DFT results

We ran r2SCAN on SrNi5B2 (Immm, no. 71) and found that its magnitude of C_Q(B) is 0.211 MHz and its highest-frequency B NQR line is 0.110 MHz.
When Y8BiAs3Te4 (R-3m, no. 166) is calculated with r2SCAN+rVV10, the magnitude of C_Q(As) is 6.40 MHz and the highest-frequency As NQR line is 3.63 MHz.
When MgZr2Mn (P4/mmm, no. 123) is calculated with r2SCAN, the magnitude of C_Q(Zr) is 10.7 MHz, the highest-frequency Zr NQR line is 3.20 MHz, the principal component of the electric field gradient at the manganese site is -2.84 ×10²¹ V/m², the Mn quadrupolar asymmetry parameter η_Q is 0.00, the magnitude of C_Q(Mn) is 22.6 MHz and the highest-frequency Mn NQR line is 6.79 MHz.
When RbNaLiBi (R3m) is calculated with r2SCAN+rVV10, the magnitude of C_Q(Na) is 4.78 MHz, the highest-frequency Na NQR line is 2.39 MHz, the principal component of the electric field gradient at the lithium site is 0.197 ×10²¹ V/m², the Li quadrupolar asymmetry parameter η_Q is 0.00, the magnitude of C_Q(Li) is 0.190 MHz and the highest-frequency Li NQR line is 0.095 MHz.
We ran r2SCAN on MnCuAu5 (P4/mmm, no. 123) and found that its magnitude of C_Q(Cu) is 4.66 MHz and its highest-frequency Cu NQR line is 2.33 MHz.
When Ti4PdSi (P4/mcc, no. 124) is calculated with r2SCAN, the magnitude of C_Q(Pd) is 139 MHz, the highest-frequency Pd NQR line is 41.6 MHz, the principal component of the electric field gradient at the silicon site is 4.32 ×10²¹ V/m² and the Si quadrupolar asymmetry parameter η_Q is 0.00.
We ran r2SCAN on CoCuAs (P4/nmm, no. 129) and found that its magnitude of C_Q(Cu) is 15.6 MHz, its highest-frequency Cu NQR line is 7.81 MHz, its principal component of the electric field gradient at the arsenic site is -8.00 ×10²¹ V/m², its As quadrupolar asymmetry parameter η_Q is 0.00, its magnitude of C_Q(As) is 60.2 MHz and its highest-frequency As NQR line is 30.1 MHz.
When BaSrRu2Si2 (P4mm) is calculated with r2SCAN+rVV10, the magnitude of C_Q(Sr) is 20.3 MHz, the highest-frequency Sr NQR line is 3.38 MHz, the principal component of the electric field gradient at the ruthenium site is 10.1 ×10²¹ V/m², the Ru quadrupolar asymmetry parameter η_Q is 0.05, the magnitude of C_Q(Ru) is 112 MHz and the highest-frequency Ru NQR line is 33.5 MHz.
When BaPd2Si2 (C2/c, no. 15) is calculated with r2SCAN, the magnitude of C_Q(Pd) is 105 MHz, the highest-frequency Pd NQR line is 27.9 MHz, the principal component of the electric field gradient at the silicon site is -3.11 ×10²¹ V/m² and the Si quadrupolar asymmetry parameter η_Q is 0.86.
When Ti6AlBi2 (P-62m) is calculated with r2SCAN, the magnitude of C_Q(Bi) is 105 MHz and the highest-frequency Bi NQR line is 17.4 MHz.
We ran r2SCAN+rVV10 on BaMg2P2 (P-3m1, no. 164) and found that its magnitude of C_Q(Mg) is 0.479 MHz, its highest-frequency Mg NQR line is 0.144 MHz, its principal component of the electric field gradient at the phosphorus site is -0.26 ×10²¹ V/m² and its P quadrupolar asymmetry parameter η_Q is 0.00.
When TaNbW (C2/m, no. 12) is calculated with r2SCAN, the magnitude of C_Q(Nb) is 10.7 MHz, the highest-frequency Nb NQR line is 1.77 MHz, the principal component of the electric field gradient at the tungsten site is 0.99 ×10²¹ V/m² and the W quadrupolar asymmetry parameter η_Q is 0.34.
We ran r2SCAN on HfTaMn4 (P-3m1, no. 164) and found that its magnitude of C_Q(Ta) is 487 MHz and its highest-frequency Ta NQR line is 99.1 MHz.
When La2Ni2Rh (Immm, no. 71) is calculated with r2SCAN, the magnitude of C_Q(Ni) is 24.6 MHz, the highest-frequency Ni NQR line is 12.3 MHz, the principal component of the electric field gradient at the rhodium site is -14.3 ×10²¹ V/m² and the Rh quadrupolar asymmetry parameter η_Q is 0.23.
We ran r2SCAN on Ba2AlRuO6 (Fm-3m) and found that its magnitude of C_Q(Al) is 0.663 MHz, its highest-frequency Al NQR line is 0.199 MHz, its principal component of the electric field gradient at the ruthenium site is 0.147 ×10²¹ V/m², its Ru quadrupolar asymmetry parameter η_Q is 0.00, its magnitude of C_Q(Ru) is 1.64 MHz and its highest-frequency Ru NQR line is 0.492 MHz.
When Ca2ZnBiSb (Pmmn, no. 59) is calculated with r2SCAN+rVV10, the magnitude of C_Q(Zn) is 31.6 MHz, the highest-frequency Zn NQR line is 9.44 MHz, the principal component of the electric field gradient at the bismuth site is 22.4 ×10²¹ V/m², the Bi quadrupolar asymmetry parameter η_Q is 0.96, the magnitude of C_Q(Bi) is 229 MHz and the highest-frequency Bi NQR line is 35.2 MHz.